Simulation summary

transition-state theory on optB88-vdW//r2SCAN+rVV10 (no better than guessing on published processes) gives the initial uptake of HfI4 with no inhibitor on bare cubic TaN(100), distorted versus amorphous SiO2 with 4.1 OH per nm² (10 Pa precursor partial pressure) (remark: r2SCAN+rVV10 missed its lab check on sticking probabilities; first steps on ideal surfaces, not a film's selectivity; one patch of a glass that a learned potential made; the reference surface relaxed to a lower form; the slab has a lower form; this approach missed its lab check on selectivity; uptake on TaN(100) may be too high) a decades of uptake selectivity, TaN(100) over SiO₂, at 150 °C of 0.0, a decades of uptake selectivity, TaN(100) over SiO₂, at 250 °C of 0.0 and a decades of uptake selectivity, TaN(100) over SiO₂, at 350 °C of 0.0.